Calculated properties

Within rev-vdW-DF2, the O_P defect (site 1 of 2) in BP (P3m1) (1 in 18) is found to have an a-axis lattice constant of 3.174 Å, a c-axis length of 7.083 Å, an average of the 3 shortest interatomic distances from the doping site of 1.596 Å and a volume change per atom of -3.049 %.